1. zirconium tungstate [P-3m1, no. 164]: r2SCAN+rVV10 (remark: doubtful: it relaxed to a cell whose proportions differ from the given one's by over 8%) hole effective mass m_h* harmonically averaged over directions 2.611 m_e
2. PbZn3Se2Te2 [Amm2, no. 38]: DFT (PBEsol) hole effective mass m_h* harmonically averaged over directions 0.529 m_e, G_VRH 18.59 GPa, Hill-averaged Young's modulus 49.08 GPa, Poisson's ratio from the Hill-averaged bulk and shear moduli 0.320, isotropic aggregate V_P 3.366 km s⁻¹
3. Be2Sn2P3As [C2, no. 5]: mBJ hole effective mass m_h* harmonically averaged over directions 0.275 m_e
4. ScIn3O6 [P-6m2, no. 187]: r2SCAN meta-GGA hole effective mass m_h* harmonically averaged over directions 1.621 m_e